First-principles data

1. c-boron arsenide, substitutional Ru on the B site (Ru_B), charge +1: HSE06 (remark: from a small supercell, whose images affect the defect strongly) Ru–As interatomic distance (4 closest As neighbours) 2.28 Å, stretching force constant between ruthenium and each of its 4 nearest arsenic atoms 16.0 eV/Å²